Relaxed structures from a DFT study of Be on Al's site in YAl3N4 (Cm)

They can include metastable forms and reference structures, such as a clean host or a free molecule. Learned potentials proposed many of the starting structures, and made any amorphous part.

A periodic cell (Al26BeN36Y9, charge +1), relaxed in r2SCAN with forces of up to 0.49 eV/Å left:
72
Lattice="0 -9.8123 0 9.1326 0 5.0285 -8.6343 -4.9061 5.0669" pbc="T T T"
N 0.133 -8.254 1.256
N 0.131 -1.562 1.256
N 0.126 -4.907 1.379
Al 1.837 -8.201 2.042
Al 1.836 -1.613 2.041
Al 1.845 -4.907 2.089
Al -1.314 -8.178 2.443
Al -1.313 -1.635 2.444
Al -1.363 -4.907 2.473
Al 4.492 -9.813 2.607
N -1.219 -9.813 3.415
N 4.72 -4.907 3.402
N 4.622 -8.117 3.452
N -1.267 -6.55 3.493
N -1.266 -3.265 3.494
N 4.621 -1.698 3.451
N -4.615 -9.813 3.931
N 1.261 -8.176 3.898
N 1.26 -1.635 3.897
N -4.52 -6.525 4.047
N 1.315 -4.907 3.954
N -4.523 -3.287 4.047
Al 0.392 -9.813 4.426
Al 6.24 -8.05 4.402
Al 0.406 -6.538 4.448
Al 6.344 -4.907 4.432
Al 0.407 -3.276 4.449
Al 6.24 -1.763 4.4
Al -5.478 -11.462 4.47
Al -5.477 -8.163 4.471
Al -5.506 -4.907 4.518
Y -2.699 -9.81 5.014
Y -8.591 -11.441 5.072
Y -8.59 -8.185 5.07
Y 3.14 -8.133 5.086
Y 3.256 -4.907 5.065
Y 3.139 -1.678 5.086
Y -2.605 -6.407 5.283
Y -2.609 -3.407 5.282
N -2.567 -11.471 6.382
N 3.374 -9.813 6.354
N -2.567 -8.154 6.382
N 6.064 -8.188 6.431
N 6.064 -1.627 6.431
N -5.842 -11.445 6.494
N 0.129 -9.813 6.486
N -5.842 -8.181 6.494
N 0.141 -6.517 6.465
N 3.399 -6.516 6.451
N -5.731 -4.908 6.55
N 6.052 -4.906 6.482
N 0.144 -3.297 6.464
N 3.397 -3.296 6.451
Be -0.548 -4.912 6.945
Al -0.816 -11.457 7.109
Al 5.085 -9.813 7.08
Al -0.817 -8.17 7.11
N -2.274 -4.91 7.101
Al 5.116 -6.527 7.173
Al 5.115 -3.285 7.173
Al -4.102 -11.425 7.476
Al 1.916 -9.812 7.502
Al -4.101 -8.201 7.475
Al 1.882 -6.523 7.513
Al 1.881 -3.289 7.513
N 2.026 -11.454 8.473
N 2.027 -8.171 8.471
N -1.661 -4.907 8.498
N 1.97 -4.907 8.571
N -1.389 -11.437 8.972
N -1.389 -8.189 8.973
Y 0.223 -4.907 9.923

A periodic cell (Al26BeN36Y9, charge +3), relaxed in r2SCAN with forces of up to 0.39 eV/Å left:
72
Lattice="0 -9.8123 0 9.1326 0 5.0285 -8.6343 -4.9061 5.0669" pbc="T T T"
N 0.141 -8.233 1.23
N 0.185 -4.888 1.293
N 0.151 -1.582 1.258
Al 1.823 -8.2 2.036
Al 1.908 -4.926 2
Al 1.851 -1.584 2.019
Al -1.349 -4.924 2.333
Al -1.337 -8.207 2.358
Al -1.352 -1.568 2.351
Al 4.468 -9.761 2.57
N -1.288 -6.547 3.303
N -1.301 -3.266 3.293
N -1.226 -9.807 3.393
N 4.61 -8.098 3.508
N 4.664 -4.857 3.469
N 4.613 -1.613 3.497
N 1.288 -4.938 3.816
Al 0.431 -3.316 3.83
N 1.247 -8.201 3.862
N 1.231 -1.66 3.884
N -4.667 -13.028 3.979
N -4.567 -9.784 3.997
N 6.989 -9.745 4.016
N -4.675 -6.534 3.985
N 7.146 -6.451 4.028
Al 0.372 -6.565 4.17
Al 0.372 -9.813 4.363
Al 6.211 -8.116 4.527
Al 6.255 -4.81 4.52
Al 6.218 -1.589 4.516
Al -5.448 -11.324 4.618
Al -5.448 -8.242 4.631
Al -5.408 -4.876 4.758
Y -2.667 -13.03 5.047
Y -2.66 -9.756 5.032
Y 3.114 -11.448 5.094
Y 3.104 -8.128 5.096
Y -2.674 -6.456 5.054
Y 3.132 -4.877 5.078
N -0.109 -6.614 6.115
N -2.58 -11.407 6.423
N 3.363 -9.787 6.391
N -2.615 -8.106 6.395
N 3.538 -6.49 6.383
N -0.387 -5.402 6.444
N -2.779 -4.813 6.441
N 3.531 -3.264 6.383
N -5.796 -11.443 6.524
N -5.813 -8.161 6.544
N 6.047 -8.169 6.504
N 6.091 -4.864 6.471
N 6.045 -1.583 6.498
N -5.816 -14.698 6.612
N 0.095 -9.749 6.587
Al 5.072 -9.777 7.119
Al 5.246 -6.52 7.071
Al 5.241 -3.233 7.071
Al -0.943 -8.15 7.166
Al -1.114 -10.981 7.349
Be -1.568 -4.939 7.492
Al -4.093 -11.415 7.566
Al 1.953 -9.778 7.561
Al -4.084 -8.128 7.555
Al 2.741 -6.51 7.973
Al 2.739 -3.247 7.975
N 2.121 -11.407 8.54
N 2.129 -8.16 8.549
N 2.221 -4.876 8.639
N -1.463 -8.094 9.005
Y 0.424 -4.912 9.892
Y 0.512 -8.158 10.04
Y 0.524 -11.444 10.055

A periodic cell (Al26BeN36Y9, charge +3, atomic moments summing to 1.4 μB), relaxed in r2SCAN with forces of up to 0.28 eV/Å left:
72
Lattice="0 -9.8123 0 9.1326 0 5.0285 -8.6343 -4.9061 5.0669" pbc="T T T"
N 0.139 -8.235 1.209
N 0.151 -1.56 1.243
N 0.18 -4.853 1.323
Al 1.824 -8.196 2.022
Al 1.907 -4.916 2.012
Al 1.868 -1.55 1.993
Al -1.368 -11.349 2.327
Al -1.345 -8.201 2.339
Al -1.376 -4.904 2.331
Al 4.532 -9.754 2.548
Al 4.529 -6.51 2.505
N -1.306 -6.533 3.281
N -1.321 -3.233 3.287
N -1.232 -9.79 3.38
N 4.607 -8.101 3.502
N 4.637 -4.863 3.481
N 4.622 -1.616 3.473
Al 0.434 -3.269 3.721
N 1.232 -8.18 3.848
N 1.249 -4.912 3.85
N 1.242 -1.628 3.85
N -4.664 -13.001 3.976
N -4.579 -9.773 3.987
N 6.97 -9.742 4.006
N -4.664 -6.527 3.986
N 7.137 -6.452 4.036
Al 0.342 -6.558 4.157
Al 0.367 -9.802 4.345
Al 6.202 -8.116 4.526
Al 6.238 -4.812 4.52
Al 6.217 -1.592 4.5
Al -5.458 -11.307 4.619
Al -5.452 -8.228 4.621
Al -5.392 -4.868 4.75
Y -2.684 -13.035 5.045
Y -2.671 -9.791 5.016
Y 3.118 -11.426 5.069
Y 3.089 -8.103 5.088
Y -2.653 -6.506 5.064
Y 3.108 -4.87 5.098
N -0.097 -6.727 6.115
N -2.596 -11.423 6.43
N 3.346 -9.774 6.379
N -2.638 -8.166 6.395
N 3.528 -6.48 6.387
N -2.677 -4.839 6.425
N 3.514 -3.235 6.383
N -5.81 -11.428 6.528
N 6.033 -11.381 6.481
N -5.823 -8.153 6.543
N 6.034 -8.16 6.5
N 6.071 -4.849 6.47
N -5.779 -14.679 6.604
N 0.083 -9.785 6.585
N -0.059 -5.707 6.915
Al 5.054 -9.763 7.108
Al 5.233 -6.511 7.081
Al 5.228 -3.212 7.067
Al -0.966 -8.209 7.151
Al -1.126 -11.01 7.353
Be -1.503 -4.98 7.483
Al 1.943 -9.774 7.557
Al -4.097 -8.142 7.551
Al 2.737 -13.037 7.984
Al 2.708 -6.491 7.967
N 2.121 -8.151 8.548
N 2.107 -11.392 8.555
N 2.253 -4.851 8.661
N -1.468 -8.111 8.993
Y 0.42 -4.906 9.841
Y 0.505 -8.145 10.036
Y 0.513 -11.419 10.074

A periodic cell (Al26BeN36Y9, atomic moments summing to 0.8 μB), relaxed in r2SCAN with forces of up to 0.17 eV/Å left:
72
Lattice="0 -9.8123 0 9.1326 0 5.0285 -8.6343 -4.9061 5.0669" pbc="T T T"
N 0.148 -8.23 1.297
N 0.146 -1.587 1.298
N 0.147 -4.907 1.351
Al 1.86 -8.203 2.06
Al 1.858 -4.907 2.08
Al 1.859 -1.611 2.06
Al -1.318 -8.18 2.45
Al -1.34 -4.908 2.45
Al -1.319 -1.635 2.451
N -1.215 -9.814 3.432
N 4.663 -8.133 3.445
N -1.218 -6.544 3.449
N 4.723 -4.905 3.412
N 4.664 -1.677 3.443
N -1.22 -3.274 3.451
N 1.274 -8.182 3.921
N 1.318 -4.907 3.943
N 1.273 -1.632 3.922
N -4.635 -9.812 3.96
N 6.996 -9.811 4.016
N -4.574 -6.533 4.005
N -4.578 -3.281 4.006
Al 0.394 -9.814 4.45
Al 6.341 -4.907 4.44
Al -5.501 -11.461 4.474
Al -5.5 -8.164 4.474
Al 6.257 -8.11 4.479
Al 0.414 -6.538 4.454
Al -5.506 -4.909 4.506
Al 0.415 -3.279 4.452
Al 6.258 -1.703 4.477
Y -2.706 -9.811 5.039
Y 3.246 -4.909 5.049
Y -8.602 -11.449 5.069
Y -8.601 -8.178 5.067
Y 3.171 -8.162 5.059
Y -2.645 -6.483 5.147
Y -2.649 -3.325 5.146
Y 3.171 -1.654 5.057
N -2.563 -11.45 6.394
N 3.366 -9.815 6.376
N -2.563 -8.171 6.394
N 3.383 -6.533 6.408
N 3.38 -3.283 6.408
N -5.827 -11.449 6.505
N 0.114 -9.813 6.503
N -5.827 -8.177 6.505
N 6.035 -8.171 6.508
N 0.129 -6.514 6.469
N -5.747 -4.907 6.539
N 6.04 -4.906 6.492
N 0.127 -3.304 6.472
N 6.035 -1.645 6.509
N -2.379 -4.904 6.64
Be -0.705 -4.897 6.829
Al -0.841 -11.477 7.129
Al 5.068 -9.814 7.12
Al -0.84 -8.147 7.129
Al 5.087 -6.535 7.155
Al 5.085 -3.278 7.156
Al -4.068 -11.436 7.493
Al 1.888 -9.813 7.496
Al -4.068 -8.187 7.492
Al 1.871 -6.524 7.481
Al 1.871 -3.291 7.483
Al -3.994 -4.905 7.593
N 2.011 -11.459 8.469
N 2.012 -8.168 8.468
N 2.019 -4.908 8.509
N -1.406 -11.453 9.005
N -1.405 -8.172 9.005
Y 0.402 -4.908 9.979

A periodic cell (Al26BeN36Y9, charge +2, atomic moments summing to 0.7 μB), relaxed in r2SCAN with forces of up to 0.25 eV/Å left:
72
Lattice="0 -9.8123 0 9.1326 0 5.0285 -8.6343 -4.9061 5.0669" pbc="T T T"
N 0.118 -1.556 1.25
N 0.12 -8.259 1.251
N 0.127 -4.909 1.381
Al 1.82 -8.198 2.04
Al 1.819 -1.616 2.038
Al 1.845 -4.907 2.09
Al -1.315 -8.181 2.453
Al -1.368 -4.908 2.46
Al -1.314 -1.632 2.452
Al 4.429 -9.813 2.644
N -1.24 -9.813 3.421
N 4.732 -4.908 3.392
N 4.631 -8.129 3.47
N -1.275 -6.548 3.488
N -1.275 -3.267 3.487
N 4.634 -1.687 3.471
N -4.61 -9.813 3.94
N 1.244 -8.179 3.889
N 1.243 -1.631 3.888
N -4.53 -6.523 4.048
N 1.313 -4.906 3.951
N -4.534 -3.291 4.048
Al 0.376 -9.812 4.423
Al 0.405 -6.537 4.436
Al 6.346 -4.909 4.435
Al 0.406 -3.277 4.435
Al -5.48 -11.458 4.474
Al -5.479 -8.168 4.473
Al 6.184 -7.962 4.491
Al -5.521 -4.908 4.523
Al 6.181 -1.862 4.501
Y -2.7 -9.813 5.04
Y 3.105 -11.491 5.095
Y -8.581 -11.437 5.074
Y -8.578 -8.191 5.075
Y 3.106 -8.135 5.096
Y 3.254 -4.909 5.058
Y -2.619 -6.408 5.238
Y -2.624 -3.407 5.234
N -2.565 -11.508 6.382
N 3.369 -9.814 6.355
N 6.056 -8.184 6.444
N -2.565 -8.121 6.384
N 0.15 -6.513 6.45
N 3.4 -6.514 6.446
N 0.155 -3.3 6.447
N 3.399 -3.3 6.445
N 6.056 -1.633 6.448
N -5.844 -11.451 6.498
N 0.116 -9.813 6.487
N -5.844 -8.176 6.497
N 6.046 -4.907 6.477
N -5.742 -4.908 6.557
Be -0.427 -4.906 6.904
Al -0.813 -11.468 7.106
Al 5.071 -9.813 7.095
Al -0.814 -8.16 7.109
N -2.257 -4.906 7.149
Al 5.105 -6.519 7.181
Al 5.103 -3.296 7.183
Al -4.104 -11.432 7.47
Al 1.91 -9.813 7.504
Al -4.104 -8.196 7.47
Al 1.893 -6.524 7.518
Al 1.893 -3.29 7.518
N -1.583 -4.892 8.352
N 2.028 -11.455 8.47
N 2.029 -8.172 8.468
N 1.957 -4.908 8.575
N -1.389 -11.445 8.98
N -1.388 -8.182 8.983
Y 0.205 -4.907 9.927

A periodic cell (Al26BeN36Y9, charge -1), relaxed in r2SCAN with forces of up to 0.16 eV/Å left:
72
Lattice="0 -9.8123 0 9.1326 0 5.0285 -8.6343 -4.9061 5.0669" pbc="T T T"
N -0.135 -8.174 1.278
N -0.012 -4.855 1.389
N 0 -1.703 1.395
Al 1.666 -8.18 1.944
Al 1.754 -4.935 2.045
Al 1.763 -1.602 2.045
Al -1.434 -8.176 2.541
Al -1.421 -1.663 2.539
Al -1.421 -4.891 2.553
N -1.274 -9.819 3.511
N 5.017 -8.247 3.548
N -1.3 -6.542 3.53
N 4.851 -4.891 3.517
N 4.876 -1.624 3.475
N -1.345 -3.276 3.591
N 1.24 -8.177 3.849
N -4.735 -13.082 3.948
N -4.702 -9.838 3.947
N 1.241 -4.919 3.926
N 1.258 -1.631 3.93
N -4.686 -6.525 3.956
N 7.184 -6.505 3.975
Al -5.649 -11.455 4.435
Al 0.377 -9.803 4.446
Al -5.643 -4.907 4.43
Al -5.531 -8.178 4.472
Al 0.359 -6.562 4.454
Al 0.353 -3.274 4.469
Al 6.405 -4.807 4.634
Al 6.397 -1.698 4.57
Al 6.491 -8.237 4.716
Y 3.263 -8.201 4.827
Y 3.253 -1.62 4.934
Y 3.202 -4.917 4.974
Y -8.566 -11.403 5.094
Y -2.793 -9.853 5.096
Y -8.557 -8.177 5.07
Y -8.535 -4.961 5.1
Y -2.885 -13.119 5.239
Y -2.794 -6.495 5.174
N -6.296 -4.9 6.23
N -6.274 -11.451 6.252
N 3.367 -9.778 6.277
N 3.37 -6.598 6.271
N 3.385 -3.262 6.296
N -2.338 -11.446 6.413
N -2.538 -8.207 6.409
N 0.171 -9.773 6.474
N -5.845 -8.177 6.539
N 0.15 -6.59 6.476
N -2.402 -4.911 6.51
N 0.201 -3.283 6.471
N 5.992 -8.187 6.613
N 5.996 -4.897 6.569
N 5.999 -1.643 6.556
Al -0.62 -11.443 7.085
Al 5.013 -9.817 7.131
Al -0.824 -8.188 7.132
Al 5.017 -6.552 7.14
Al -0.683 -4.923 7.132
Al 5.024 -3.263 7.154
Al 1.913 -9.776 7.41
Al 1.899 -6.585 7.404
Al 1.91 -3.275 7.406
Al -3.972 -8.154 7.573
Al -3.157 -11.472 8.008
Be -3.103 -4.914 7.999
N 1.914 -11.435 8.335
N 1.934 -4.929 8.322
N 2.03 -8.177 8.438
N -1.334 -8.183 9.043
N -1.405 -4.961 9.041

A periodic cell (Al26BeN36Y9, charge -1), relaxed in r2SCAN with forces of up to 0.22 eV/Å left:
72
Lattice="0 -9.8123 0 9.1326 0 5.0285 -8.6343 -4.9061 5.0669" pbc="T T T"
N 0.053 -8.14 1.313
N 0.06 -1.733 1.32
N 0.141 -4.939 1.353
Al 1.801 -8.226 1.986
Al 1.811 -1.637 1.988
Al 1.864 -4.929 2.067
Al -1.378 -8.188 2.448
Al -1.347 -4.942 2.461
Al -1.372 -1.687 2.455
N -1.21 -9.841 3.41
N 4.849 -8.255 3.392
N 4.722 -4.936 3.399
N 4.845 -1.615 3.393
N -1.256 -6.569 3.474
N -1.258 -3.314 3.472
N -4.639 -9.839 3.923
N 1.291 -8.207 3.884
N -4.653 -6.561 3.917
N 1.281 -4.93 3.932
N -4.651 -3.307 3.916
N 1.295 -1.656 3.884
Al -5.513 -11.483 4.439
Al 0.413 -9.839 4.413
Al -5.516 -8.198 4.444
Al 0.394 -6.58 4.44
Al -5.596 -4.934 4.401
Al 6.333 -4.932 4.429
Al 0.393 -3.281 4.435
Al 6.395 -8.187 4.471
Al 6.404 -1.677 4.472
Y 3.268 -8.229 4.903
Y 3.271 -1.636 4.915
Y -2.708 -9.842 5.011
Y 3.217 -4.94 5.01
Y -2.76 -6.522 5.108
Y -8.509 -4.93 5.092
Y -2.759 -3.348 5.107
N -6.217 -4.928 6.211
N 3.363 -9.836 6.307
N 3.378 -6.616 6.302
N 3.38 -3.261 6.304
N -2.544 -11.466 6.365
N -2.542 -8.217 6.367
N -5.811 -11.485 6.495
N 0.123 -9.841 6.465
N -5.805 -8.193 6.498
N 6.024 -8.204 6.489
N 0.146 -6.6 6.467
N -2.444 -4.935 6.466
N 6.027 -4.936 6.47
N 0.146 -3.264 6.464
N 6.027 -1.664 6.497
Al -0.836 -11.468 7.097
Al 5.053 -9.84 7.082
Al -0.834 -8.213 7.096
Al 5.06 -6.578 7.094
Al -0.737 -4.933 7.127
Al 5.063 -3.291 7.092
Al 1.899 -9.841 7.432
Al 1.895 -6.603 7.414
Al 1.895 -3.276 7.412
Al -4.007 -11.514 7.497
Al -4.006 -8.167 7.499
Be -3.382 -4.925 7.809
N 1.958 -4.939 8.322
N 2.024 -11.473 8.428
N 2.018 -8.214 8.436
N -1.394 -11.449 8.975
N -1.394 -8.226 8.973
N -1.364 -4.931 9.008
Y 0.526 -11.451 10.046
Y 0.523 -8.242 10.054

A periodic cell (Al53BeN72Y18, charge -1), relaxed in r2SCAN with forces of up to 0.16 eV/Å left:
144
Lattice="-6.4205 -3.2708 -10.0826 -5.9223 -11.4476 0.0128 -11.8446 6.5415 0.0256" pbc="T T T"
Y -12.261 -11.41 -10.064
Y -12.315 -4.896 -10.06
Y -12.275 -1.607 -10.052
Y -18.309 -9.743 -9.962
Y -18.316 -3.321 -10.018
Y -18.185 3.229 -10.039
Y -18.429 -6.57 -9.895
N -21.78 -8.175 -8.873
N -21.717 -4.92 -8.851
N -12.368 -13.078 -8.776
N -12.235 -9.736 -8.736
N -12.131 -6.532 -8.715
N -17.868 -4.914 -8.706
N -12.159 -3.262 -8.72
N -18.061 -1.677 -8.692
N -12.148 0.029 -8.705
N -18.203 1.536 -8.733
N -15.387 -9.829 -8.571
N -17.947 -8.164 -8.604
N -9.478 -8.201 -8.609
N -15.29 -6.547 -8.553
N -9.528 -4.913 -8.612
N -15.334 -3.235 -8.56
N -9.563 -1.638 -8.606
N -15.404 0.03 -8.572
Al -10.598 -13.09 -8.131
Al -10.505 -9.852 -8.053
Al -16.463 1.671 -8.053
Al -16.248 -8.178 -7.969
Al -10.442 -6.561 -7.977
Al -16.174 -4.898 -8.019
Al -10.47 -3.279 -7.968
Al -16.354 -1.61 -7.957
Al -10.456 0.007 -7.951
Al -13.658 -9.821 -7.604
Al -13.572 -6.546 -7.575
Al -7.789 -4.928 -7.634
Al -13.6 -3.234 -7.584
Al -19.557 -1.657 -7.591
Al -7.829 -1.638 -7.64
Al -13.61 0.064 -7.578
Be -18.702 -8.192 -7.145
Al -18.743 -4.934 -7.138
N -13.548 -11.451 -6.617
N -13.514 -8.183 -6.601
N -7.636 -6.566 -6.629
N -13.524 -4.893 -6.607
N -19.334 -3.259 -6.556
N -7.668 -3.283 -6.641
N -13.482 -1.599 -6.616
N -13.372 1.662 -6.575
N -19.207 -6.612 -6.522
N -5.133 -1.645 -6.209
N -16.986 1.668 -6.154
N -11.016 -9.837 -6.141
N -16.938 -8.223 -6.064
N -11.033 -6.554 -6.1
N -17.018 -4.873 -6.095
N -11.039 -3.286 -6.093
N -16.903 -1.566 -6.072
N -10.957 -0.039 -6.063
Al -6.028 -3.256 -5.658
Al -11.913 -11.468 -5.637
Al -11.898 -8.204 -5.592
Al -6.008 -6.495 -5.626
Al -11.917 -4.914 -5.565
Al -11.891 -1.639 -5.568
Al -17.788 -3.131 -5.462
Al -11.861 1.551 -5.491
Al -17.749 -6.615 -5.377
Y -20.918 -6.548 -5.17
Y -9.079 -9.819 -5.055
Y -15.012 1.69 -5.138
Y -14.99 -8.224 -4.989
Y -9.11 -6.533 -4.994
Y -15.045 -4.914 -5.02
Y -9.123 -3.273 -4.989
Y -14.967 -1.583 -5.003
Y -9.047 -0.035 -4.959
N -8.962 -11.497 -3.748
N -8.989 -8.19 -3.675
N -14.898 -6.562 -3.686
N -14.899 -3.265 -3.718
N -14.899 0.1 -3.713
N -14.908 3.308 -3.742
N -12.229 -8.192 -3.553
N -6.351 -6.504 -3.602
N -9.035 -4.899 -3.632
N -6.335 -3.265 -3.582
N -9.013 -1.668 -3.597
N -6.318 -0.019 -3.578
N -8.968 1.612 -3.623
N -18.12 -6.574 -3.479
N -12.243 -4.911 -3.542
N -18.173 -3.248 -3.548
N -12.248 -1.629 -3.538
N -12.198 1.632 -3.501
Al -7.279 -8.156 -2.92
Al -13.192 -6.548 -2.912
Al -19.116 -4.923 -2.908
Al -7.307 -4.89 -2.936
Al -13.211 -3.273 -2.914
Al -7.28 -1.651 -2.909
Al -13.216 0.026 -2.922
Al -7.249 1.623 -2.909
Al -13.227 3.261 -2.938
Al -16.401 -3.256 -2.612
Al -4.533 -3.26 -2.629
Al -16.408 0.043 -2.625
Al -4.512 -0.025 -2.616
Al -10.462 -8.188 -2.549
Al -16.363 -6.555 -2.542
Al -10.501 -4.905 -2.497
Al -10.501 -1.647 -2.492
Al -10.447 1.632 -2.515
N -16.309 -4.888 -1.689
N -16.312 -1.606 -1.713
N -10.312 -9.843 -1.601
N -4.446 -4.892 -1.62
N -4.418 -1.643 -1.611
N -10.387 -6.566 -1.526
N -10.449 -3.276 -1.458
N -10.351 0.009 -1.509
N -10.312 3.277 -1.549
N -7.829 -8.166 -1.066
N -13.777 -6.521 -1.07
N -7.893 -4.899 -1.072
N -13.826 -3.265 -1.1
N -13.795 -0.002 -1.083
N -1.902 -0.016 -1.099
N -13.795 3.253 -1.087
N -7.848 -1.645 -1.037
N -7.804 1.64 -1.04
Al -8.684 -9.823 -0.557
Al -14.746 -4.891 -0.591
Al -2.836 -4.92 -0.59
Al -14.743 -1.635 -0.606
Al -2.798 -1.636 -0.582
Al -8.739 -6.56 -0.535
Al -8.77 -3.271 -0.522
Al -8.708 0.016 -0.523
Al -8.706 3.289 -0.527
Y -5.955 -4.865 -0.01
Y -11.869 3.204 0.002

A periodic cell (Al53BeN72Y18, charge +1), relaxed in r2SCAN:
144
Lattice="-6.4205 -3.2708 -10.0826 -5.9223 -11.4476 0.0128 -11.8446 6.5415 0.0256" pbc="T T T"
Y -18.291 -3.336 -10.052
Y -18.379 -9.625 -9.819
Y -18.398 -6.705 -9.821
N -19.961 -8.164 -8.918
N -12.166 -9.831 -8.761
N -12.171 -6.521 -8.759
N -12.207 -13.089 -8.741
N -21.521 -8.181 -8.675
N -18.113 -4.982 -8.698
N -12.198 -3.222 -8.743
N -18.124 -1.679 -8.717
N -12.19 0.092 -8.725
N -18.131 1.614 -8.72
N -15.405 -9.829 -8.607
N -9.52 -8.178 -8.615
N -15.404 -6.522 -8.594
N -21.346 -4.914 -8.578
N -9.53 -4.899 -8.618
N -15.45 -3.276 -8.588
N -9.537 -1.626 -8.627
N -15.438 -0.003 -8.59
Al -10.513 -13.041 -7.989
Al -10.47 -9.815 -8.009
Al -10.476 -6.539 -8.009
Al -16.396 -4.9 -7.959
Al -10.495 -3.261 -7.991
Al -16.423 -1.648 -7.97
Al -10.471 0.003 -7.982
Al -16.439 1.581 -7.97
Al -15.694 -8.176 -7.695
Al -13.587 -9.907 -7.619
Al -13.589 -6.444 -7.619
Al -19.596 -4.953 -7.568
Al -7.767 -4.913 -7.635
Al -13.673 -3.225 -7.625
Al -19.601 -1.652 -7.596
Al -7.765 -1.665 -7.643
Al -13.673 0.054 -7.595
Be -19.536 -8.17 -7.31
N -13.745 -8.177 -6.74
N -13.554 -11.488 -6.616
N -19.386 -6.626 -6.625
N -7.659 -6.551 -6.632
N -13.541 -4.857 -6.626
N -19.496 -3.304 -6.601
N -7.632 -3.281 -6.64
N -13.54 -1.59 -6.634
N -13.467 1.724 -6.646
N -16.856 -8.175 -6.185
N -11.118 -9.804 -6.143
N -11.123 -6.557 -6.142
N -16.959 -4.895 -6.105
N -11.043 -3.261 -6.117
N -16.998 -1.637 -6.105
N -5.112 -1.638 -6.129
N -11.029 0.003 -6.13
N -16.973 1.622 -6.103
Al -11.944 -11.477 -5.586
Al -11.98 -8.182 -5.622
Al -17.807 -6.548 -5.606
Al -6.037 -6.543 -5.605
Al -11.943 -4.879 -5.584
Al -17.873 -3.272 -5.578
Al -6.013 -3.279 -5.617
Al -11.932 -1.622 -5.596
Al -11.889 1.649 -5.625
Y -15.007 1.659 -5.061
Y -9.177 -9.792 -5.029
Y -20.917 -6.545 -5.039
Y -9.183 -6.527 -5.032
Y -15.033 -4.89 -5.003
Y -9.123 -3.293 -5.009
Y -15.059 -1.613 -5.033
Y -9.128 -0.049 -5.001
Y -15.004 -8.198 -4.871
N -8.98 -11.444 -3.709
N -9.031 -8.15 -3.673
N -14.888 -3.238 -3.683
N -14.909 0.033 -3.692
N -14.906 3.278 -3.685
N -12.286 -8.198 -3.608
N -18.13 -6.542 -3.559
N -14.88 -6.511 -3.641
N -6.339 -6.538 -3.571
N -12.242 -4.896 -3.562
N -9.047 -4.922 -3.634
N -6.339 -3.286 -3.575
N -9.024 -1.682 -3.631
N -12.227 -1.611 -3.573
N -6.324 -0.032 -3.577
N -8.984 1.564 -3.636
N -12.211 1.655 -3.576
N -18.165 -3.259 -3.548
Al -7.307 -8.165 -2.956
Al -13.164 -6.545 -2.912
Al -19.117 -4.896 -2.934
Al -7.315 -4.917 -2.936
Al -13.176 -3.225 -2.935
Al -7.301 -1.668 -2.928
Al -13.202 0.022 -2.948
Al -7.271 1.584 -2.921
Al -13.194 3.279 -2.941
Al -16.375 -6.523 -2.552
Al -16.373 -3.255 -2.578
Al -4.55 -3.27 -2.604
Al -16.395 0.021 -2.579
Al -4.542 -0.017 -2.606
Al -10.504 -8.161 -2.541
Al -10.529 -4.904 -2.51
Al -10.509 -1.665 -2.515
Al -10.479 1.611 -2.546
N -10.359 -9.83 -1.611
N -16.195 -4.885 -1.601
N -4.442 -4.894 -1.603
N -16.265 -1.619 -1.592
N -4.413 -1.636 -1.615
N -10.364 -0.009 -1.554
N -10.33 3.273 -1.595
N -10.483 -6.542 -1.478
N -10.471 -3.294 -1.452
N -7.884 -8.167 -1.09
N -13.692 -6.616 -1.082
N -7.898 -4.914 -1.066
N -13.701 -3.181 -1.099
N -7.866 -1.659 -1.059
N -13.776 0.033 -1.082
N -1.892 0.005 -1.096
N -7.834 1.602 -1.059
N -13.762 3.278 -1.074
Al -8.735 -9.823 -0.581
Al -8.79 -6.55 -0.568
Al -14.552 -4.896 -0.574
Al -2.819 -4.891 -0.588
Al -14.647 -1.611 -0.585
Al -2.797 -1.629 -0.586
Al -8.711 3.255 -0.577
Al -8.782 -3.273 -0.548
Al -8.741 -0.012 -0.543
Y -5.938 -8.192 -0.034
Y -17.698 -4.924 0.013
Y -5.951 -4.901 -0.006
Y -5.912 -1.596 -0.012
Y -5.904 1.71 0.008
Y -11.839 3.237 0.017
